DFT results

1. Si, antimony-vacancy complex (Sb_Si–V_Si), charge -2, spin 1/2, about D3d symmetry, nucleus: Si with 4 Si at 2.36 to 2.39 Å, 2.39 Å from the atom with the most spin, mean of 6 alike: r²SCAN on HSE06 geometries (remark: probably depends on the cell's size; sensitive to the k-mesh; rough, as it's sensitive to the k-mesh; the isotropic part lacks core polarization) isotropic ²⁹Si hyperfine coupling a -11.0 MHz, axial ²⁹Si hyperfine coupling b (A∥ = a + 2b) -2.41 MHz
2. amorphous Si₃N₄ film surface with NH₂ and NH site densities of 4.3 and 4.3 nm⁻², respectively, reaction N-H* + Mo(MeCp)(CO)2(NO) → N-Mo(CO)2(NO)* + MeCpH (Mo(MeCp)(CO)2(NO) = dicarbonyl(methylcyclopentadienyl)(nitrosyl)molybdenum), cell footprint 1.16 nm²: rev-vdW-DF2//r²SCAN+rVV10 (remark: not checked against measurements; its edge-sharing tetrahedra may be unusually reactive; one patch of a glass that a learned potential made; the slab has a lower form) reaction energy (from the separated reactants to the adsorbed products) 0.42 eV, reaction energy (from the separated reactants to the separated products) 0.68 eV, reaction energy (from the separated reactants to the separated products, with the surface annealed) 0.37 eV, desorption energy of the gaseous product 0.26 eV
3. thin melt-quenched Ru film on CsCl-structured IrAl(110), layer areal density 32 atoms/nm², average of 2 samples, 101 Å² in-plane cell: r²SCAN (remark: not checked against measurements; a learned potential made the layer; so thin a layer can crystallize, which makes the result depend on the cell; a wider cell would probably scatter more) fraction of reflected electrons that keep their in-plane wavevector 0.84, fraction of electrons reflected into another band 0.05
4. HfCp2Cl2 adsorbed on amorphous SiO2 with 4.1 OH per nm², adsorbed as the whole molecule, 0.69 per square nanometre: r²SCAN+rVV10 (remark: one small patch, and a learned potential made the glass; the surface is metastable, as it has a lower form) deformation energy of the surface 0.20 eV, deformation energy of the adsorbate 0.05 eV, interaction energy of the deformed adsorbate and surface -1.50 eV, nonlocal dispersion term of the adsorption energy -0.59 eV